First-principles data

| crystal | case | method | remark | mean distance from Si to 4 As neighbours (for the defect's Si with the shorter distance to its nearest As, 64-site cell, one k-point) [Å] | mean distance from Si to 3 As neighbours (for the defect's Si with the longer distance to its nearest As, 64-site cell, one k-point) [Å] | net spin moment [μB] |
|---|---|---|---|---|---|---|
| zinc blende AlAs | defect pair of a Si atom occupying an Al lattice site and a Si atom occupying an Al lattice site, q = 0, point group Cs | r2SCAN | the defect has a further local mode, which wasn't calculated | 2.392 | 2.401 | 0 |